With r²SCAN, we obtain for YAs on CdTe(110) a specific interfacial energy of 0.628 J/m2.

Calculations on monoclinic Hf5N2 (C2/c) with r²SCAN yield a shear modulus of 88 GPa and a Young's modulus of elasticity of 226 GPa.

With r2SCAN+rVV10, we obtain for Mo3Al2C (110) on Cu (110), lattice match 2 a W_sep of 3.59 J/m2, a shortest nearest-neighbor distance across the interface of 2.35 angstrom and a contact potential difference of -0.346 eV.

With HSE06 with r2SCAN's spin-orbit shift, we obtain for a CdBr2/arsenene heterobilayer a calculated bandgap of arsenene of 2.12 eV and a calculated bandgap of CdBr2 of 4.38 eV.

With r²SCAN, we obtain for monoclinic lanthanum stannate (La2Sn2O7) (P21/c) a crystal density of 5.46 g/cm^3, an E_hull (compound itself excluded from the hull) of 223 meV atom⁻¹ and an E_coh of 5.68 eV per atom.

Calculations on V3Sn (110) on hexagonal CdSe (11-20) with r2SCAN+rVV10 (remark: this method failed a lab check: work of separation) yield a W_sep of 2.62 J/m2.

With r2SCAN+rVV10 with HSE06 band edges, we obtain for a Na (110)/TiPtGe (110) stack (remark: this method failed a lab check: a barrier's change between two metals on one substrate) an Ec − EF at the interface of 1.22 eV and an EF − Ev at the interface of 0.285 eV.

With r2SCAN+rVV10 with HSE06 band edges, we obtain for I4/mmm Ca4Bi2O(001) on Pm-3m BaSnO3(100) a band offset VBM(Ca4Bi2O) − VBM(BaSnO3) of 4.10 eV and a band offset CBM(Ca4Bi2O) − CBM(BaSnO3) of 2.44 eV.

With r2SCAN+rVV10, we obtain for Co2B (101) on LiO (10-10) (remark: this method failed a lab check: work of separation) a W_sep of 2.59 J/m2.

With r2SCAN+rVV10, we obtain for Fm-3m Co2FeSi(100) on P63/mmc Ru(10-10) a W_sep of 5.33 J/m2, a shortest nearest-neighbor distance across the interface of 2.45 angstrom and a contact potential difference of -0.582 eV.

Calculations on the Mo3Si/SiGe (110) interface with r2SCAN with HSE06 band edges yield an Ec − EF at the interface of 0.698 eV and an EF − Ev at the interface of 0.336 eV.

With r2SCAN+rVV10 with HSE06 band edges, we obtain for a Ti2AlN (0001)/Zn2V2O7 (021) stack (remark: this method failed a lab check: a barrier's change between two metals on one substrate) an Ec − EF at the interface of 0.267 eV and an EF − Ev at the interface of 3.19 eV.